First-principles data

Within DFT (r2SCAN), neutral Vac_Ga in Ga3F8 (C2/c) (Ga-rich conditions) is found to have an E_f of 0.29 eV. Within DFT (PBEsol), Nb11RuSi24 (C222) is found to have a net magnetic moment μ of 0.00 μB per atom. Sc3V11C12 (R-3) was studied in DFT (r2SCAN), where its enthalpy of formation equals -0.61 eV/atom. Within r2SCAN+U, Ni(HF2)3 (P-1) is found to have a calculated min. direct gap of 1.15 eV. Within r2SCAN+rVV10, BaAgC4 (P6/mmm) is found to have a weighted surface energy of the Wulff shape of 0.94 J/m², an area fraction of the dominant facet family in the Wulff shape of 43 %, an equilibrium crystal shape (ECS) flatness of 3.26, an elongation ratio of the Wulff shape of 1, a sphericity (Wulff construction) of 0.76 and a ΔEf (5 nm particle) of -0.004 eV/atom. Within hybrid DFT (HSE06), PdAlF6 (P-1) is found to have a calculated min. direct gap of 2.95 eV. Cu_i in ordered Hf0.875Zr0.125O2 (P1) was studied in r2SCAN, against HSE06's band edges, where its donor depth below Ec equals 1.39 eV, its min(ET − EV, EC − ET) for the deepest defect level equals 2.01 eV and its acceptor ionisation energy (EA − EV) equals 4.52 eV. Within DFT (r2SCAN), Sc6Nb2C7H (Fm-3m) is found to have a crystal density of 4.66 g/cm3, a cohesive energy of 6.51 eV/atom and a density of states at the Fermi level of 0.129 per eV per atom. LaNiSi (I41md) was studied in DFT (r2SCAN), where its net magnetic moment μ equals 0.00 μB per atom. Na9Al3Sb2As4 (Ibam) was studied in r2SCAN+rVV10, where its volume per atom equals 25.1 Å³ per atom. Li2Mo3Te4 (P-1) was studied in r2SCAN+rVV10, where its B0 equals 47 GPa. Within DD-r2SCANH with spin-orbit coupling, ScInI6 (R3) is found to have a calculated band gap of 2.82 eV. Within DFT (PBEsol), the Tl2Sc6Sb3Te6(0001) surface (P-31m) is found to have a surface energy γ of 0.16 J/m². the Zr3Mo2Ga3B(10-10) surface (P63/mcm) was studied in DFT (PBEsol), where its surface energy γ equals 1.97 J/m². Within DFT (r2SCAN), Li8Cd4Sn4S15 (Pm) is found to have a net magnetic moment μ of 0.00 μB per atom. Within hybrid DFT (HSE06), CsGdO2 (R-3m) is found to have a volume per atom of 19.1 Å³ per atom. Within DFT (PBEsol), the (010) surface of TiWN3 (Cmcm) is found to have a surface energy γ of 1.21 J/m². AgCuCdGeSe4 (I-4) was studied in DD-r2SCANH with spin-orbit coupling, where its difference between the lowest direct and fundamental band gaps (E_dir − Eg) in DD-r2SCANH equals 0.00 eV. Within r2SCAN+rVV10, Ta15NbW16O87Te (Cm) is found to have an enthalpy of formation of -2.61 eV/atom. Within DFT (r2SCAN), Sc7O3N4 (R3) is found to have a shear modulus of 151 GPa and a Young's modulus of 363 GPa. Within DFT (r2SCAN), LaCuOI2 (P21/m) is found to have a crystal density of 5.61 g/cm3, a formation energy ΔEcp relative to the most competing phases of 10 meV atom⁻¹ and a cohesive energy of 4.56 eV/atom. the Ca5CuO6(10-1) surface (C2/m) was studied in r2SCAN+U+rVV10, where its surface energy γ equals 0.91 J/m². Within r2SCAN+U, Al3VO6 (C2) is found to have a B0 of 196 GPa. Within DFT (r2SCAN), ThCu2Ge2 (I4/mmm) is found to have an enthalpy of formation of -0.52 eV/atom. Within PET-MAD, on structures that it relaxed and DFT didn't, the Rh4SnBi(120) surface (Pmn21) (remark: on (120), C next to Rh, O to Rh and Sn) is found to have an activation energy for dissociative chemisorption of CO2(g) (ML potential energies and geometries) of 0.33 eV, a MLIP activation barrier Ea for dissociation of adsorbed CO2 at MLIP-optimized geometries of 0.83 eV, an ETS for CO2 dissociation (relaxed and evaluated with an ML potential) of 0.33 eV and a co-adsorption energy of neighbouring CO2 fragments from a machine-learning interatomic potential at its own optimised geometries of -0.61 eV. Within DFT (PBEsol), CaRh5In4 (C2/m) is found to have a shear modulus of 70 GPa and a Young's modulus of 182 GPa. Na6O(SO4)2 (Fm-3m) was studied in r2SCAN+rVV10, where its enthalpy of formation equals -1.91 eV/atom. ScTaC2 (Fd-3m) was studied in DFT (r2SCAN), where its crystal density equals 8.87 g/cm3, its formation energy ΔEcp relative to the most competing phases equals -37 meV atom⁻¹, its cohesive energy equals 7.63 eV/atom and its density of states at the Fermi level equals 0.13 per eV per atom. Cs3TaO3(O2) (Pnma) was studied in r2SCAN+rVV10, where its volume per atom equals 22.6 Å³ per atom. Within DFT (r2SCAN), MoO(SO4) (P4/n) is found to have a shear modulus of 71 GPa and a Young's modulus of 171 GPa. Cs2PbW3O12 (P213) was studied in DFT (r2SCAN), where its crystal density equals 7.00 g/cm3, its formation energy ΔEcp relative to the most competing phases equals 10 meV atom⁻¹ and its cohesive energy equals 5.61 eV/atom. cinnabar-type HgSe was studied in r2SCAN+rVV10, where its crystal density equals 8.89 g/cm3, its formation energy ΔEcp relative to the most competing phases equals -157 meV atom⁻¹ and its cohesive energy equals 1.98 eV/atom. When HgSe (F-43m) is measured, the density is 8.25 g/cm³ (300 K) and the cohesive energy is 1.82 eV per atom (298 K).